La$_{5}$Ni$_{3}$Ga$_{2}$Si$_{3}$BrF [R3m, rhombohedral] was studied in r2SCAN (remark: the magnetic order is undecided), where its largest atomic magnetic moment equals 0.10 Bohr magnetons, its magnetic polarization J equals 0.00 T, its abs((N_↑ − N_↓)/(N_↑ + N_↓)) at E$_{F}$ equals 4 % and its ferromagnetic stabilization energy relative to the lowest competing magnetic order equals 1 meV per magnetic atom.
LiGd$_{2}$SiB$_{3}$O$_{10}$ [P2$_{1}$, monoclinic] was studied in r2SCAN, where its largest atomic magnetic moment equals 6.87 Bohr magnetons, its magnetic polarization J equals 0.00 T and its ferromagnetic stabilization energy relative to the lowest competing magnetic order equals -1 meV per magnetic atom.
the magnesium zinc vanadium oxide MgZnVO$_{4}$ [Imma, orthorhombic] was studied in r2SCAN, where its largest atomic magnetic moment equals 0.76 Bohr magnetons, its magnetic polarization J equals 0.00 T and its ferromagnetic stabilization energy relative to the lowest competing magnetic order equals -18 meV per magnetic atom.
Within r2SCAN, BaGdNi4Si4 [P4/mmm] is found to have a largest atomic magnetic moment of 7.15 Bohr magnetons, a magnetic polarization J of 0.00 T, an abs((N_↑ − N_↓)/(N_↑ + N_↓)) at E$_{F}$ of 0.00 % and a ferromagnetic stabilization energy relative to the lowest competing magnetic order of -11 meV per magnetic atom.
the Ti-Ni-Ag compound Ti$_{4}$NiAg$_{2}$ [I4/mmm, tetragonal] was studied in r2SCAN (remark: the magnetic order is undecided), where its largest atomic magnetic moment equals 0.34 Bohr magnetons, its magnetic polarization J equals 0.00 T, its abs((N_↑ − N_↓)/(N_↑ + N_↓)) at E$_{F}$ equals 0.00 % and its ferromagnetic stabilization energy relative to the lowest competing magnetic order equals -0.9 meV per magnetic atom.
Within r2SCAN, the Fe-Ni-Zn compound FeNi$_{15}$Zn$_{4}$ [P$\bar{1}$, triclinic] (remark: the magnetic order is undecided) is found to have a largest atomic magnetic moment of 2.99 Bohr magnetons, a magnetic polarization J of 0.65 T, an abs((N_↑ − N_↓)/(N_↑ + N_↓)) at E$_{F}$ of 68 % and a ferromagnetic stabilization energy relative to the lowest competing magnetic order of 2 meV per magnetic atom.
the iron tungsten nitride FeWN$_{2}$ [P6$_{3}$/mmc, hexagonal] was studied in r2SCAN, where its largest atomic magnetic moment equals 3.41 Bohr magnetons, its magnetic polarization J equals 1.19 T, its abs((N_↑ − N_↓)/(N_↑ + N_↓)) at E$_{F}$ equals 100 % and its ferromagnetic stabilization energy relative to the lowest competing magnetic order equals 18 meV per magnetic atom.
Within r2SCAN, Cu3Ti3O8 [R-3m] (remark: the magnetic order is undecided) is found to have a largest atomic magnetic moment of 0.25 Bohr magnetons, a magnetic polarization J of 0.07 T, an abs((N_↑ − N_↓)/(N_↑ + N_↓)) at E$_{F}$ of 100 % and a ferromagnetic stabilization energy relative to the lowest competing magnetic order of 1 meV per magnetic atom.
Mn$_{3}$VON$_{3}$ [R3m, rhombohedral] was studied in r2SCAN, where its largest atomic magnetic moment equals 3.66 Bohr magnetons, its magnetic polarization J equals 0.61 T, its abs((N_↑ − N_↓)/(N_↑ + N_↓)) at E$_{F}$ equals 15 % and its ferromagnetic stabilization energy relative to the lowest competing magnetic order equals -236 meV per magnetic atom.
MnAuBi3 [P21/m] was studied in r2SCAN, where its largest atomic magnetic moment equals 3.95 Bohr magnetons, its magnetic polarization J equals 0.00 T, its abs((N_↑ − N_↓)/(N_↑ + N_↓)) at E$_{F}$ equals 0.00 % and its ferromagnetic stabilization energy relative to the lowest competing magnetic order equals -9 meV per magnetic atom.
the titanium bismuth oxide Ti$_{2}$BiO [Immm, orthorhombic] was studied in r2SCAN (remark: the magnetic order is undecided), where its largest atomic magnetic moment equals 0.54 Bohr magnetons, its magnetic polarization J equals 0.14 T, its abs((N_↑ − N_↓)/(N_↑ + N_↓)) at E$_{F}$ equals 8 % and its ferromagnetic stabilization energy relative to the lowest competing magnetic order equals 2 meV per magnetic atom.
Within r2SCAN, the indium molybdenum oxide In$_{31}$MoO$_{32}$ [P4mm, tetragonal] (remark: the magnetic order is undecided) is found to have a largest atomic magnetic moment of 1.51 Bohr magnetons, a magnetic polarization J of 0.03 T and a ferromagnetic stabilization energy relative to the lowest competing magnetic order of -1 meV per magnetic atom.